First-principles data

Compound; Space group; System; Functional; Remark; Result
monoclinic ordered Hf0.5Ti0.5O2; C2/m; +3% uniaxial strain along [010], other dimensions held; SevenNet-0 (machine-learned potential); -; "energy relative to the unstrained cell 10.46 meV/atom; uniaxial stress, positive in tension 8.241 GPa"
rhombohedral LaYAl2O6 (lanthanum yttrium aluminum oxide); R32; +3.6% shear strain between [1-100] and [0001]; DFT (PBE); -; "energy relative to the unstrained cell 2.548 meV/atom; shear stress 3.235 GPa"
trigonal GeSiCSn; P3m1; +1.6% biaxial strain in the (0001) plane; DFT (PBEsol); doubtful: it includes the strain energy of another functional's geometry; energy relative to the unstrained cell 16.13 meV/atom
tetragonal ordered Hf0.5Zr0.5O2; P-4m2; +1.2% biaxial strain in the (001) plane; PET-OMAD-S (machine-learned potential); -; "energy relative to the unstrained cell 5.358 meV/atom; mean in-plane stress, positive in tension 6.441 GPa"